DFT results

compound & space group & case & functional & remark & result \\
\hline
Hf0.5Zr0.5O2 on Si(001) with an interfacial SiO2 layer & - & Si atom (bonded to 3 Si at 2.39 to 2.44 Å; 0.0 Å from the defect's centre; 0.2 Å into the Si from the Si/SiO2 interface at the channel's upper face) at a Si dangling bond (backed by three Si) (charge -1; 0.2 Å into the Si from the Si/SiO2 interface at the channel's upper face) in a stack & HSE06 ΔSCF & atoms' shifts narrowly missed their lab check; one small model of the interface; the frozen core made Si's shifts 12% too large in test molecules & Si 2p BE shift vs. the same atom without the defect -1.50 eV \\
SiO2 on a 4H-SiC(1-100) substrate & - & Si atom (bonded to 3 O at 1.65 to 1.72 Å; 1.5 Å from the defect's centre; 5.5 Å into the amorphous SiO2 from the interface) at an O vacancy (charge 0; 4.6 Å into the amorphous SiO2 from the interface) in a stack & HSE06 ΔSCF & atoms' shifts narrowly missed their lab check; one small model of the interface; the frozen core made Si's shifts 12% too large in test molecules & Si 2p BE shift vs. the same atom without the defect -0.94 eV \\
SiO2-covered Si3N4 & - & Si atom (bonded to 1 O at 1.63 Å and 3 N at 1.72 to 1.80 Å; bonded to the added O; 3.1 Å into the amorphous Si3N4 from the interface) at interstitial O (charge +1; spin moment 1 μB; 2.9 Å into the amorphous Si3N4 from the interface) in a stack & HSE06 ΔSCF & atoms' shifts narrowly missed their lab check; one small model of the interface; the mean of any spin-split line; atoms move off their sites; the frozen core made Si's shifts 12% too large in test molecules & Si 2p binding energy shift relative to the average inside the defect-free amorphous Si3N4 1.21 eV \\
amorphous SiO2 between TiN(001) electrodes with 1.7 more O per nm² & - & Si atom (bonded to 3 O at 1.66 to 1.74 Å and 1 Ti at 2.78 Å; 1.2 Å from the defect's centre; 2.6 Å into the amorphous SiO2 from the electrode's outer plane) at an O vacancy (1.9 Å into the amorphous SiO2 from the electrode's outer plane) in a stack & r2SCAN ΔSCF & atoms' shifts narrowly missed their lab check; one small model of the interface; the frozen core made Si's shifts 12% too large in test molecules & Si 2p BE shift vs. the same atom without the defect -1.48 eV \\
SiO2/GaN (polar faces) & - & Si atom (bonded to 3 O at 1.58 to 1.79 Å and 1 N at 1.74 Å; 1.9 Å from the defect's centre; 1.0 Å into the amorphous SiO2 from the interface at the N face (000-1) of GaN) at an O vacancy (charge +2; 2.7 Å into the amorphous SiO2 from the interface at the N face (000-1) of GaN) in a stack & PBEsol ΔSCF on HSE06 geometries & atoms' shifts narrowly missed their lab check; one small model of the interface; the frozen core made Si's shifts 12% too large in test molecules & Si 2p BE shift vs. the same atom without the defect 1.57 eV; Si 2p initial-state shift referenced to the same atom without the defect 1.62 eV; core-hole screening contribution to the Si 2p shift with respect to the same atom in the absence of the defect -0.05 eV \\
HfO2/SiO2 gate stack on Si0.75Ge0.25(001) biaxially strained to Si & - & Si atom (bonded to 2 O at 1.59 to 1.62 Å, 1 Ge at 2.37 Å and 1 Si at 2.37 Å; bonded to the added O; 0.4 Å into the Si0.75Ge0.25 from the Si0.75Ge0.25/SiO2 interface at the channel's upper face) at a Si dangling bond (backed by one Ge, one O and one Si) with added O (charge -1; 0.3 Å into the amorphous SiO2 from the Si0.75Ge0.25/SiO2 interface at the channel's upper face) in a stack & r2SCAN ΔSCF on HSE06 geometries & atoms' shifts narrowly missed their lab check; one small model of the interface; the alloy is an ordered stand-in; the frozen core made Si's shifts 12% too large in test molecules & Si 2p binding energy minus its average over interior sites of the Si0.75Ge0.25 without the defect 1.21 eV \\
heteroepitaxial Si0.5Ge0.5 on Si(001) constrained to the substrate's in-plane lattice constant & - & Si atom (bonded to 2 Si at 2.37 to 2.49 Å and 1 Ge at 2.44 Å; 1.9 Å from the defect's centre; 3.6 Å into the Si0.5Ge0.5 from the interface) at a Si vacancy (charge -2; 4.9 Å into the Si0.5Ge0.5 from the interface) in a stack & HSE06 ΔSCF & atoms' shifts narrowly missed their lab check; one small model of the interface; the frozen core made Si's shifts 12% too large in test molecules & Si 2p BE shift vs. the same atom without the defect -0.29 eV \\
monoclinic HfO2(001) on amorphous SiO2 & - & Si atom (bonded to 3 O at 1.61 to 1.67 Å and 1 Si at 2.47 Å; 1.3 Å from the defect's centre; 5.0 Å into the amorphous SiO2 from the interface) at an O vacancy (charge 0; 4.9 Å into the amorphous SiO2 from the interface) in a stack & r2SCAN ΔSCF on HSE06 geometries & atoms' shifts narrowly missed their lab check; one small model of the interface; the frozen core made Si's shifts 12% too large in test molecules & Si 2p BE shift vs. the same atom without the defect -0.58 eV \\
4H-SiC & P63mc & interstitial Au, 4H polytype, charge -1, on the Si site with 4 C at 1.88 to 1.89 Å, atom: Si with 3 C at 1.86 to 1.98 Å, 1 Au at 2.27 Å and 5 Si at 2.34 to 2.48 Å, part of the defect & HSE06 ΔSCF on r2SCAN geometries & such values missed their lab check; the frozen core may make Si's shifts 10 to 20% too large & Si 2p BE shift referenced to the mean over Si sites in the pristine host -0.82 eV \\
SiO2 on Si(001) with in-plane ε_xx = ε_yy = +1.5% (tensile) & - & Si atom (bonded to 4 Si at 2.36 to 2.63 Å; 2.1 Å from the defect's centre; 3.4 Å into the Si from the interface) at a Si vacancy (charge -1; spin moment 1 μB; 2.1 Å into the Si from the interface) in a stack & HSE06 ΔSCF & atoms' shifts narrowly missed their lab check; one small model of the interface; the mean of any spin-split line; atoms move off their sites; the frozen core made Si's shifts 12% too large in test molecules & Si 2p BE shift (zero at the mean line inside defect-free Si) -0.89 eV \\
SiO2 on Si0.75Ge0.25(110) strained to Si & - & Si atom (bonded to 1 F at 1.59 Å, 2 O at 1.60 to 1.62 Å and 1 Si at 2.32 Å; bonded to the added F; 1.3 Å into the amorphous SiO2 from the interface) at a Si dangling bond (backed by two O and one Si) with added F (charge 0; 1.7 Å into the amorphous SiO2 from the interface) in a stack & PBEsol ΔSCF on HSE06 geometries & atoms' shifts narrowly missed their lab check; one small model of the interface; the frozen core made Si's shifts 12% too large in test molecules; includes this model's interface dipole & Si 2p binding energy minus its average over interior sites of the Si0.75Ge0.25 without the defect 2.49 eV; initial-state term of the Si 2p XPS chemical shift, measured from the mean peak position within the Si0.75Ge0.25 layer of the defect-free model 1.09 eV; Si 2p core-level shift due to final-state screening, measured from the interior average of the Si0.75Ge0.25 with the defect absent 1.40 eV \\
monoclinic ZrO2 & P21/c & complex of a magnesium atom occupying a zirconium lattice site and a silicon atom occupying a zirconium lattice site, charge -2, atom: Si with 4 O at 1.64 to 1.73 Å and 1 Mg at 2.87 Å, part of the defect & HSE06 ΔSCF on r2SCAN geometries & such values missed their lab check; the frozen core may make Si's shifts 10 to 20% too large & ΔE_B(Si 2p) relative to Si_Zr (q = 0) -0.70 eV \\
(001)Si/Si4O5N2 structure & - & Si atom (bonded to 3 O at 1.59 to 1.73 Å and 1 N at 1.68 Å; 1.8 Å from the defect's centre; 1.4 Å into the amorphous Si4O5N2 from the interface) at an N vacancy (charge +1; 1.9 Å into the amorphous Si4O5N2 from the interface) in a stack & PBEsol ΔSCF on HSE06 geometries & atoms' shifts narrowly missed their lab check; one small model of the interface; atoms move off their sites; the frozen core made Si's shifts 12% too large in test molecules & Si 2p BE shift vs. the same atom without the defect 1.36 eV; Si 2p initial-state shift referenced to the same atom without the defect 1.31 eV; core-hole screening contribution to the Si 2p shift with respect to the same atom in the absence of the defect 0.05 eV \\
orthorhombic Hf0.5Zr0.5O2(100) film on an amorphous SiO2 substrate & - & Si atom (bonded to 1 H at 1.42 Å and 3 O at 1.61 to 1.66 Å; bonded to the added H; 1.1 Å into the amorphous SiO2 from the interface) at an O vacancy with added 2 H (charge 0; 0.3 Å into the amorphous SiO2 from the interface) in a stack & HSE06 ΔSCF & atoms' shifts narrowly missed their lab check; one small model of the interface; the alloy is an ordered stand-in; atoms move off their sites; the frozen core made Si's shifts 12% too large in test molecules & Si 2p binding energy shift relative to the average inside the defect-free amorphous SiO2 -0.53 eV \\
amorphous SiO2 on amorphous InGaZnO4 (model 2) & - & Si atom (bonded to 3 O at 1.60 to 1.63 Å and 1 N at 1.74 Å; bonded to the added N; 3.3 Å into the amorphous SiO2 from the interface) at an O vacancy with added N (charge +1; 1.6 Å into the amorphous SiO2 from the interface) in a stack & PBEsol ΔSCF on HSE06 geometries & atoms' shifts narrowly missed their lab check; one small model of the interface; the frozen core made Si's shifts 12% too large in test molecules & Si 2p binding energy shift relative to the average inside the defect-free amorphous SiO2 -0.07 eV; initial-state Si 2p CLS vs. the mean line of the defect-free a-SiO2 interior 0.29 eV; final-state contribution to the Si 2p core-level shift relative to the mean line inside defect-free amorphous SiO2 -0.36 eV \\
(001)Si/Si3N4 structure & - & Si atom (bonded to 4 Si at 2.35 to 2.38 Å; 3.8 Å from the defect's centre; 9.3 Å into the Si from the interface) at a Si vacancy (charge 0; 9.3 Å into the Si from the interface) in a stack & HSE06 ΔSCF & atoms' shifts narrowly missed their lab check; one small model of the interface; the frozen core made Si's shifts 12% too large in test molecules & Si 2p BE shift (zero at the mean line inside defect-free Si) -0.12 eV \\
heteroepitaxial Si0.75Ge0.25 on Si(001) constrained to the substrate's in-plane lattice constant & - & Si atom (bonded to 3 Si at 2.36 to 2.50 Å; 2.0 Å from the defect's centre; 7.8 Å into the Si from the other interface) at a Si vacancy (charge 0; 7.5 Å into the Si from the interface) in a stack & r2SCAN ΔSCF on HSE06 geometries & atoms' shifts narrowly missed their lab check; one small model of the interface; the frozen core made Si's shifts 12% too large in test molecules & Si 2p BE shift vs. the same atom without the defect -0.08 eV \\
Si3N4/Al0.25Ga0.75N (polar faces) & - & Si atom (bonded to 3 N at 1.73 to 1.77 Å and 1 Si at 2.64 Å; 1.3 Å from the defect's centre; 3.3 Å into the amorphous Si3N4 from the interface at the N face (000-1) of Al0.25Ga0.75N) at an N vacancy (charge -1; 4.0 Å into the amorphous Si3N4 from the interface at the N face (000-1) of Al0.25Ga0.75N) in a stack & HSE06 ΔSCF & atoms' shifts narrowly missed their lab check; one small model of the interface; a bond of the stack has broken; the frozen core made Si's shifts 12% too large in test molecules & Si 2p binding energy shift relative to the average inside the defect-free amorphous Si3N4 -1.61 eV \\
Ru(0001)/a-SiO2/Ru(0001) stack with 1.1 extra O atoms per nm² & - & Si atom (bonded to 3 O at 1.63 to 1.66 Å and 1 Si at 2.51 Å; 1.4 Å from the defect's centre; 4.8 Å into the amorphous SiO2 from the electrode's outer plane) at an O vacancy (3.8 Å into the amorphous SiO2 from the electrode's outer plane) in a stack & LAK ΔSCF on r2SCAN geometries & atoms' shifts narrowly missed their lab check; one small model of the interface; the frozen core made Si's shifts 12% too large in test molecules & Si 2p BE shift vs. the same atom without the defect -1.00 eV \\
ZrO2/SiO2 on Si(001) & - & Si atom (bonded to 1 H at 1.60 Å and 3 Si at 2.33 to 2.34 Å; bonded to the added H; 7.0 Å into the Si from the Si/SiO2 interface at the channel's upper face) at interstitial H (charge +1; 7.8 Å into the Si from the Si/SiO2 interface at the channel's lower face) in a stack & HSE06 ΔSCF & atoms' shifts narrowly missed their lab check; one small model of the interface; the frozen core made Si's shifts 12% too large in test molecules & Si 2p BE shift vs. the same atom without the defect 1.04 eV \\
HfO2 on Si(001) & - & Si atom (bonded to 3 Si at 2.33 to 2.47 Å; 3.8 Å from the defect's centre; 4.3 Å into the Si from the interface) at a Si vacancy (charge 0; 4.6 Å into the Si from the interface) in a stack & PBEsol ΔSCF on HSE06 geometries & atoms' shifts narrowly missed their lab check; one small model of the interface; atoms move off their sites; the defect has rebonded away from its first site; the frozen core made Si's shifts 12% too large in test molecules & Si 2p BE shift (zero at the mean line inside defect-free Si) 0.30 eV; ΔE_init(Si 2p) relative to the mean binding energy inside the defect-free Si 0.51 eV; Si 2p XPS shift, screening part (ref. average peak position inside defect-free silicon) -0.21 eV \\
(001)Si/Si2N2O structure & - & Si atom (bonded to 1 F at 1.57 Å, 1 O at 1.66 Å and 2 N at 1.69 to 1.74 Å; bonded to the added F; 3.4 Å into the amorphous Si2N2O from the interface) at a Si dangling bond (backed by two N and one O) with added F (charge 0; 3.2 Å into the amorphous Si2N2O from the interface) in a stack & r2SCAN ΔSCF on HSE06 geometries & atoms' shifts narrowly missed their lab check; one small model of the interface; the frozen core made Si's shifts 12% too large in test molecules; includes this model's interface dipole & Si 2p BE shift (zero at the mean line inside defect-free Si) 3.64 eV \\